Simulation summary

Q: What does DFT-r2SCAN give for Fe$_2$Co$_3$Ga(10-10) (#164) (3.4 Å thick film)?
A: The surface energy is 2.57 J/m².

Task: estimate the DFT-r2SCAN result for PtSbTe (#198).
Answer: formation energy -0.43 eV per atom

Q: What does DFT-r2SCAN give for In$_2$MnNiO$_6$(010) (#14) (10.6 Å thick film)?
A: The largest spin moment on one atom is 2.762 μB.

When CaGeO3 (GdFeO3-type perovskite, Pnma) is measured, the bulk modulus is 194 GPa (isothermal, from high-pressure compression).
Task: estimate the DFT-PBEsol result for cubic CaGeO3 perovskite (Pm-3m).
Answer: bulk modulus 191 GPa

Q: What does DFT (LDA) give for La$_3$Au$_2$As$_4$(110) (#12) (7.9 Å thick film)?
A: The work function is 4.05 eV.

Task: estimate the DFT-r2SCAN result for CsRbLi$_4$Sb$_2$ (#25).
Answer: lattice constant a 4.804 Å, lattice constant b 7.470 Å and lattice constant c 6.905 Å

Q: What does DFT-HSE06 give for CuZnTe$_2$(11-20) (#156) (6.2 Å thick film)?
A: The work function is 5.70 eV.

Task: estimate the DFT-r2SCAN result for InBNP (Cm).
Answer: volume 15.8 Å³ per atom